Calculations on BiSnPt2Ba (No. 11) with r2SCAN+rVV10 yield a plasma frequency of 3.54 eV, a rms Fermi velocity of 5.20 ×10⁵ m/s, a resistivity times mean free path of 22.9 ×10⁻¹⁶ Ω m², a lowest plasma frequency of 2.26 eV, a highest plasma frequency of 4.28 eV and a resistivity times mean free path along best axis of 16.3 ×10⁻¹⁶ Ω m².
With r2SCAN meta-GGA, we obtain for Fe4Ni7Pd (P-1) a plasma frequency of 5.66 eV, a rms Fermi velocity of 4.40 ×10⁵ m/s, a resistivity times mean free path of 10.4 ×10⁻¹⁶ Ω m², a lowest plasma frequency of 5.43 eV, a highest plasma frequency of 5.81 eV and a resistivity times mean free path along best axis of 9.08 ×10⁻¹⁶ Ω m².